gas-phase ligand exchange MoH2(EtCp)2 + SiH2Cl2 → MoH(EtCp)2Cl + SiH3Cl by PBE0-D3(BJ)//ωB97X-D3(BJ) (remark: not checked against measurements) → activation enthalpy at 298 K (from separated reactants, singlet path) 110.3 kJ/mol
aluminum nitride, O_N–S_N, charge +1, spin 1/2, about C1 symmetry, nucleus: Al with 4 N at 1.87 to 1.89 Å, 5.01 Å from the atom with the most spin by hybrid DFT (HSE06) (remark: this charge is never the stable one; the isotropic part lacks core polarization) → isotropic ²⁷Al hyperfine coupling a 31.9 MHz, axial ²⁷Al hyperfine coupling b (A∥ = a + 2b) 1.80 MHz
t-phase HfO2 (space group P42/nmc) with 3.12 cation% Sc and 3.12 cation% P, stress-free, one quasi-random Hf30ScPO64 cell by hybrid DFT (HSE06) (remark: not checked against measurements; the tetragonal cell is distorted, and is tetragonal only on average; the cell is held, and may deform if free) → mean optical permittivity 4.38
GaAl3P4 (space group P-43m), point defect Pt_Ga, an ordered alloy, in the growth that favours it most, with chemical potentials relative to the elements of -1.29 eV for Pt and -0.5 eV for Ga by r2SCAN with HSE06 band edges (remark: an unsure finite-size correction; not checked against measurements) → formation energy with Fermi level at valence band top (charge -3) 8.69 eV
reaction Ir(C2H4)2(Cp)* → Ir(C2H4)(Cp)* + C2H4* on Ir(111) precovered with 1.2 (Cp) per nm², 1.61 nm² cell by rev-vdW-DF2 (remark: this method missed its lab check on clean surfaces' barriers; no saddle was found on the path) → energy of the proposed path's top above the adsorbed reactant 1.52 eV, energy of the proposed path's top relative to the gas-phase reactant 0.68 eV
the reaction CO* → C* + O* on Co/Si-terminated CoSi(100) precovered with 3.4 CO per nm², 1.17 nm² cell by harmonic transition-state theory on RPBE//rev-vdW-DF2 (remark: the surface itself rearranges) → log10 of the backward rate constant in s⁻¹ (300 °C, per site at unit coverages) 3.7
gaseous TiCl3(NC4H8), name: trichloro(pyrrolidino)titanium by G0W0@ωB97X-D3(BJ)//ωB97X-D3(BJ) (remark: not checked against measurements) → binding energy of occupied level 19 (counted from the highest, with levels of like energy grouped) 24.2 eV, binding energy of occupied level 20 (counted from the highest, with levels of like energy grouped) 24.5 eV, binding energy of occupied level 21 (counted from the highest, with levels of like energy grouped) 28.6 eV
H-saturated Si(111) (one H per top Si) after 7.8 nm⁻² of exchange, F replacing H, one impact of a neutral 25 eV Ar atom, incident along the normal, on a line that passes 1.72 Å from F 1.6 Å above the top and 1.72 Å from Si at the top, slab at 0 K by DFT (r2SCAN) (remark: not checked against measurements; the slab is thin for this impact; one trajectory, not a mean) → lasting energy change (of the relaxed slab and whatever left it, at rest, over the untouched slab and the free projectile) 7.64 eV
monoclinic gallium oxide, point defect Se_O, on the O site with 3 Ga neighbours at a mean 1.91 Å, net spin 1 μB at charge +3 and 0 μB at charge +2 by DFT (r2SCAN) (remark: one charge is never the lowest (negative U)) → mass-weighted displacement ΔQ between the charge states (+3/+2) 3.51 amu^½ Å, largest displacement of an atom between the charge states (+3/+2) 0.27 Å
bare Mo(110), band of the rock of CH3 bonded to C (the 2nd highest in wavenumber of 3 such; one mode per cell) at the reacting site after the step AlMe2(OiPr) → AlMe(OiPr)* + Me*, 1.1 nm² cell by rev-vdW-DF2 (remark: not checked against measurements; the product may have lower forms) → infrared intensity (per cell, field normal to the surface) 1.4 km/mol
ferroelectric lithium niobate (space group R3c), point defect Mn_Nb by DD-RSH-CAM (remark: less sure for a partly filled d or f shell; this method missed its lab check) → transition level above valence band (-1/-2) 2.62 eV, transition level below conduction band (-1/-2) 3.57 eV, transition level above valence band (-2/-3) 3.60 eV, transition level below conduction band (-2/-3) 2.60 eV
ruthenium monosilicide (space group Pm-3m), point defect Ge_Ru by DFT (r2SCAN) (remark: not checked against measurements; may not be converged with the cell's size) → solution energy (against bulk Ge and bulk Ru) 5.36 eV
W2C (space group P-31m), interstitial N, most stable site, N taken from N2 gas by RPBE on rescaled r2SCAN geometries (remark: not checked against measurements; the lowest interstitial has a host atom off its site, which may take a high barrier to reach; in the undisturbed crystal it would dissolve less, bind to vacancies more strongly and perhaps move faster) → solution energy (without zero-point energy) 1.43 eV, solution energy (with zero-point energy from r2SCAN) 1.46 eV
rutile GeO2 (space group P42/mnm), Co on Ge's site, charge -2, spin 3/2, about D2h symmetry, nucleus: O with 3 Ge at 1.86 to 1.90 Å, 4.38 Å from the atom with the most spin, mean of 2 alike by hybrid DFT (HSE06) → principal ¹⁷O hyperfine value (smallest in size) -2.52 MHz, principal ¹⁷O hyperfine value (middle in size) -2.61 MHz, principal ¹⁷O hyperfine value (largest in size) -3.29 MHz, core-polarization part of the isotropic ¹⁷O hyperfine coupling 0.02 MHz
monoclinic ZrO2 (space group P21/c), Nb on Zr's site next to Y on Zr's site, in its lowest form at each charge by DD-r2SCAN (remark: not checked against measurements) → relaxation volume (charge +1, Fermi level at the valence band top) 2.0 Å³, relaxation volume (charge +1, Fermi level at the conduction band bottom) 2.3 Å³
a-InGaZnO (In:Ga:Zn = 3:1:1), In atom (neighbours O at 2.04, 2.08, 2.15, 2.32 and 2.37 Å; nearest metal Zn at 3.09 Å; 2.16 Å from the defect) at an O vacancy (charge +2; the missing O was bonded to 4 In; nearest metals In at 2.2 Å, In at 2.4 Å, In at 2.5 Å, In at 2.8 Å and Zn at 3.3 Å) by r2SCAN ΔSCF (remark: not checked against measurements; a learned potential made the glass; includes a lasting rearrangement of the glass; without the cell's charged background, about 0.2 eV higher per unit of positive charge) → core-level In 3d binding-energy shift (relative to its element's mean in the defect-free film) 0.32 eV
•Si≡Si3 defect near the Si2N2O/Si(001) interface, 1.0 Å into the Si from interface 2, total charge 0, reaction: Si• + H2O → Si-OH + H by DFT (r2SCAN) (remark: one path at one site in one model; the bonds that change differ from those named; the released atom ends up bonded, not free; not checked against measurements) → energy of the transition state relative to the neutral dangling bond alone and H2O in the gas 1.13 eV, energy of the final state relative to the neutral dangling bond alone and H2O in the gas -0.11 eV
reaction Ni(dmap)2* → Ni(dmap)* + dmap* on Al/Ni-terminated NiAl(110) precovered with 11.0 H per nm², 1.64 nm² cell, dmap: 1-dimethylamino-2-propoxide by rev-vdW-DF2 (remark: the barrier may be far too high, as the path may not begin at the reactant's lowest pose; the saddle has no imaginary mode on a rigid slab; the surface itself rearranges; a lower path may have been missed; DFT didn't follow the whole path) → Ni-O distance in the transition state (breaking bond) 2.23 Å, net Bader charge on the adsorbate in the transition state -1.04 e, zero-point correction to the forward barrier -0.04 eV
Hf at the Σ13 (320) symmetric tilt grain boundary about [001] in fcc Cu, substituting on the most open Cu site, one solute atom per 0.69 nm² by DFT (r2SCAN) (remark: this method missed its lab check) → segregation energy from a substitutional site in bulk Cu (negative if bound) -1.15 eV
pristine Rh(111), ordered monolayer of the amine C4H11N (R-NH2 → RNH2*, R = butyl) by rev-vdW-DF2 (remark: this kind of calculation missed its lab check) → packing density with the lowest energy per molecule (out of 4.02, 4.6 and 5.36) 4.02 molecules/nm²
rhombohedral Bi2Te3 (space group R-3m), interstitial Na by r2SCAN+rVV10 with HSE06 band edges + a hydrogenic model with r2SCAN's band mass (remark: a lower state may be missing; spin-orbit coupling matters here, and is left out; this method missed its lab check) → transition level above valence band (+1/0) 0.84 eV, transition level below conduction band (+1/0) 0.00 eV
MgZn7Se8 (space group F-43m), point defect Ga_Mg, an ordered alloy, in the growth that favours it most, with chemical potentials relative to the elements of 0 eV for Ga and -1.56 eV for Mg by r2SCAN with HSE06 band edges + a hydrogenic model with r2SCAN's band mass (remark: not checked against measurements) → formation energy with Fermi level at valence band top (charge 0) 1.04 eV
nickel monosilicide (space group Pnma), randomly distributed substitutional Zr on Si sites, 12.0 per 100 lattice sites, or 24% of the Si sites by DFT (PBEsol) (remark: the lattice partly rebuilt itself on relaxing; a cell changed shape, which a film might not allow; not fully relaxed) → shortest distance from Zr to the nearest Zr 3.05 Å, shortest distance from Zr to the nearest Si 2.62 Å, shortest distance from Zr to the nearest Ni 2.42 Å, shortest distance from Si to the nearest Si 2.37 Å, shortest distance from Si to the nearest Ni 2.14 Å, shortest distance from Ni to the nearest Ni 2.32 Å
β-Si3N4(0001) with 6.0 NH2 and 6.0 NH per nm², etch step (*N)2(*NH)SiF + HF(g) → (*N)2SiF2···*NH2 (HF adding across the Si-N back bond (to *NH); biaxially strained by -2%), 1.44 nm² cell by HSE06-D3(BJ)//r2SCAN+rVV10 with a ωB97M-V cluster correction (remark: r2SCAN+rVV10 missed its lab check on barriers; a lower path may exist) → activation barrier (from the adsorbed state) 1.57 eV